r2SCAN gives a Ga atom (with a share of the trapped electrons; neighbours O at 1.89, 1.89 and 1.93 Å; nearest metal Ga at 2.54 Å; 4.1 Å from the defect) at interstitial H (charge -1; as a hydroxyl; nearest metals Ga at 2.4 Å, Ga at 2.5 Å, Ga at 2.7 Å, Ga at 2.7 Å and Ga at 2.8 Å) in Ga2O3 with an amorphous structure (remark: not checked against measurements; a learned potential made the glass; metals trap two of the electrons; without the cell's charged background, about 0.2 eV higher per unit of positive charge; with the core hole its sign may differ) an initial-state gallium 1s core-electron binding energy minus its mean value in the film without defects of -0.55 eV and an initial-state Ga 1s core-level shift (CLS) from the same atom's binding energy in the pristine structure of -0.49 eV.
r2SCAN predicts that V_O–H complex near the a-Al2O3/a-In3GaZn2O8 interface (5.2 Å into the amorphous Al2O3 from interface 1) (remark: one site in one model; the defect moves or rebonds away from this site; a lower state of another sort isn't counted; a lower structure may be missing; the passivant doesn't stay bonded at the defect; binding against interstitial H probably comes from the glass's unlike sites, not an attraction; includes a wider rearrangement of the stack; not checked against measurements) has a binding energy versus interstitial H 5.8 Å into amorphous Al2O3, positive if bound, E_F at the center of the a-In3GaZn2O8 band gap of 0.56 eV.
HSE06 gives Sn on Ga's site next to a vacancy of Ga in wurtzite GaN in P63mc (charge 0, spin 1, about Cs symmetry, nucleus: N with 3 Ga at 1.92 to 1.93 Å, with the most spin, mean of 2 alike) a site-projected net spin of p character (PAW sphere) of 0.546 electrons.
optB86b-vdW on r2SCAN geometries gives the point defect Ge_{Nb} in Nb2N in P-31m (rich limits set by the pure elements or spontaneous vacancies, ignoring other compounds) (remark: not checked against measurements) a dissolution energy of Ge from bulk Ge (Nb-rich) of 2.90 eV and a dissolution energy of Ge from bulk Ge (N-rich) of 1.32 eV.
r2SCAN on r2SCAN+rVV10 geometries gives an F atom (in C4F4; bonded to C; F-C 1.30 Å) of reacted hexafluorobutadiene (split into C4F4 (on Hf and O) and 2 × F (on Hf)) on clean m-HfO2(001) (coverage 0.95 per nm²) (remark: the surface is metastable, as it has a lower form; other products may be lower) a F Bader charge (ground state) of -0.63 e, a Bader charge on F in the core-hole state, including the charge of the hole of 0.07 e and an extra electrons in the adsorbate's Bader volumes with the core hole relative to the ground state (overestimate of charge transfer) of 0.36.
r2SCAN+rVV10 predicts that non-polar orthorhombic (Pbcn) HfO2 with S on 1.56% of the anion sites (stress-free, Hf32O63S cell) has an effective number of nearest neighbors of Hf of 5.8, a mean bond length around Hf of 2.085 Å, an effective number of nearest neighbors of O of 2.9, a mean bond length around O of 2.083 Å, an effective number of nearest neighbors of S of 3.7 and a mean bond length around S of 2.483 Å.
rev-vdW-DF2 on r2SCAN+rVV10 geometries gives the reaction Si-O + HCl → Si-Cl + H-O of one molecule with one Si-O bond in amorphous Al2SiO5 (at one 1.63 Å bond picked as typical, with the attacked Si bonded to 4 O, and the leaving O to 2 Si at an angle of 137° to the bond) (remark: barely checked against measurements; a learned potential made the glass; other bonds change too; probably about 0.2 eV too low, to judge by coupled cluster on molecules; the search is unsure in glasses with a metal; includes a lasting rearrangement of the glass) a transition-state energy relative to the gas-phase molecule and pristine glass of 1.85 eV.
rev-vdW-DF2 predicts that the band of the umbrella of CH3 bonded to Si (one mode per cell) at the reacting site after the step SiH3CH3(g) → SiH2CH3* + H* (at the two atoms of one dimer (bare Si and bare Ge)) on Si(001)-2×1 surface without adsorbates (2.4 nm² cell) (remark: not checked against measurements; the product may have lower forms) has an IR intensity per cell with the field normal to the surface of 0.1 km/mol.
r2SCAN on HSE06 geometries predicts that the point defect Si_{i} in β-SiC (3C polytype, charge +2, spin 1, about C3v symmetry, nucleus: C with 4 Si at 1.88 to 1.89 Å, 5.67 Å from the atom with the most spin, mean of 9 alike) (remark: the ground state is unsure; the cell is far too small for this state; in a test radical the isotropic part was over 25% off the all-electron value) has a ¹³C Fermi contact term a of 7.42 MHz and an axial component b of the carbon-13 hyperfine tensor (A∥ = a + 2b) of 0.02 MHz.
r2SCAN+rVV10 + transition-state theory with a kT/h prefactor predicts that a Si dangling bond (backed by three Si, a centre of the Pb family) near the interface of SiO2 layer on Si0.75Ge0.25(110) strained to match silicon in-plane (0.7 Å into the Si0.75Ge0.25 from interface 2, total charge 0, reaction: Si• + HF → Si-F + H) (remark: one path at one site in one model; the released atom ends up bonded, not free; not checked against measurements) has a log10(k_f/s⁻¹) with zero-point energy correction at 125 °C of 3.7, a log10(k_f/s⁻¹) with zero-point energy correction at 400 °C of 7.7, a log10 of the ZPE-corrected reverse rate constant in s⁻¹ at 125 °C of -1.4 and a log10 of the ZPE-corrected reverse rate constant in s⁻¹ at 400 °C of 4.7.
r2SCAN-D4/SMD//B3LYP-D4 gives the aqueous oxidation of the Si-H bond of Si(SiH3)(PH2)(OH)-H (a cluster model of silicon with phosphorus) by peracetic acid (3 further explicit waters, etchant at 1 mol/L, multistep oxidation) (remark: this method missed its lab check) a log₁₀(k_TST/s⁻¹) per bond (25 °C, [etchant] = 1 M) of 2.2.
r2SCAN+rVV10//rev-vdW-DF2 gives RuH(PF3)3 on the Al/Ru-terminated (110) surface of RuAl (remark: the same calculation in rev-vdW-DF2 missed its lab check; some starts fell apart, so it may be short-lived; the slab's lower magnetic state isn't used) a ΔE_form (ref. Ru(s), HF(g), PH3(g), H2(g)) of -8.99 eV.